Simulation summary

| compound | space group | case | theory | remark | result |
|---|---|---|---|---|---|
| monoclinic cesium hydrogen sulfate | - | - | r2SCAN | - | ω_max 2988 cm⁻¹; ω_LO,max at Γ 2988 cm⁻¹; centroid of the phonon DOS 613 cm⁻¹; Debye temp. (from avg. phonon frequency) 1177 K; maximum phonon gap 1497 cm⁻¹; ZPE 114.1 meV per atom |
| Be₃Al₂Si₆O₁₈ (beryllium aluminum silicate) | P6/mcc, hexagonal | - | r2SCAN | - | root-mean-square displacement of Be along one axis at 0 K 0.059 Å; root-mean-square displacement of Al along one axis at 0 K 0.043 Å; root-mean-square displacement of Si along one axis at 0 K 0.038 Å; root-mean-square displacement of O along one axis at 0 K 0.055 Å |
| ordered Mg₀.₅Zn₀.₅SiAs₂ | I4̄, tetragonal | T/K = 600 | r2SCAN | - | lattice thermal conductivity (k_L) 7.3 W/(m K); lattice contribution to thermal conductivity in the isotopically pure limit 7.4 W/(m K); κ_lat (grain size 100 nm) 3.8 W/(m K); thermal diffusivity of the lattice 4.1 mm²/s; ρc_v 1.79 MJ/(m³ K); heat-capacity-weighted mean anharmonic linewidth relative to frequency (%) 1.6 |
| Cu2CdGeS4 | I-42m | - | r2SCAN | - | avg. on-site spring constant k of Cu 60 N/m; avg. on-site spring constant k of Cd 92 N/m; avg. on-site spring constant k of Ge 231 N/m; avg. on-site spring constant k of S 150 N/m |
| sillenite Bi₁₂GeO₂₀ | - | 4f core orbital of bismuth, reference: bismuth, in space group 166 | r2SCAN | - | E_B referred to the valence-band maximum (VBM) 157.06 eV; core-level ΔE_b 0.06 eV; initial-state core-level shift -1.15 eV; final-state contribution to the core-level shift 1.21 eV |
| Ba(BrO₃)₂·H₂O | C2/c, monoclinic | hole carriers | r2SCAN+SOC | The holes are so heavy that they may hop rather than move in bands, which the calculation assumes | maximum PF/τ at room temperature 13 ×10¹⁰ W/(m K² s); maximum PF/τ at 600 K 14 ×10¹⁰ W/(m K² s); maximum PF/τ at 900 K 13 ×10¹⁰ W/(m K² s) |
| Cu₂BaSe₂ | I4/mmm, tetragonal | mobile electrons | HSE06+SOC | - | S at carrier concentration 1e+18 cm⁻³ and T = 300 K -441 uV/K; S at carrier concentration 1e+19 cm⁻³ and T = 300 K -250 uV/K; S at carrier concentration 1e+20 cm⁻³ and T = 300 K -97 uV/K; S at carrier concentration 1e+21 cm⁻³ and T = 300 K -22 uV/K |
| perovskite erbium orthoferrite | - | - | r2SCAN+U | - | Er-projected mean phonon frequency 130 cm⁻¹; Fe-projected mean phonon frequency 263 cm⁻¹; O-projected mean phonon frequency 424 cm⁻¹ |
| Y2PdPt3Al2 | P3m1 | - | PBEsol+SOC | - | electron–phonon coupling constant λ 0.35; proportion of the total e-ph coupling strength λ carried by the three lowest-lying branches 24 %; critical temperature for superconductivity 0.00 K; anisotropic T_c 0.10 K; electronic specific heat coefficient γ including electron-phonon enhancement 14 mJ/(K² mol of formula units); spin-summed density of states at the Fermi energy 0.53 per eV per atom |
| La4N2Se3 | C2/c | electrons | r2SCAN+SOC | - | S at carrier concentration 1e+18 cm⁻³ and T = 900 K -675 uV/K; S at carrier concentration 1e+19 cm⁻³ and T = 900 K -476 uV/K; S at carrier concentration 1e+20 cm⁻³ and T = 900 K -278 uV/K; S at carrier concentration 1e+21 cm⁻³ and T = 900 K -89 uV/K |
| cubic perovskite strontium metasilicate | - | - | r2SCAN | - | Sr-projected mean phonon frequency 187 cm⁻¹; Si-projected mean phonon frequency 428 cm⁻¹; O-projected mean phonon frequency 470 cm⁻¹ |
| Bi4Ta2O11 | P-1 | electrons | r2SCAN+SOC | - | S at carrier concentration 1e+18 cm⁻³ and T = 300 K -615 uV/K; S at carrier concentration 1e+19 cm⁻³ and T = 300 K -418 uV/K; S at carrier concentration 1e+20 cm⁻³ and T = 300 K -231 uV/K; S at carrier concentration 1e+21 cm⁻³ and T = 300 K -77 uV/K |